First-principles data

We ran DFT (PBEsol) on a (100)-oriented surface of uranium copper carbide (UCuC2) in P4/nmm (5.2 Å film) and found that its ⟨d_NN⟩ is 1.797 Å, its slab thickness between the outermost nuclei is 3.530 Å and its shortest interatomic contact is 1.386 Å.